Computed values

We ran r²SCAN on NiPt₂Ag [P4/mmm] and found that its calculated band-gap energy (incl. SOC) is 0.00 eV.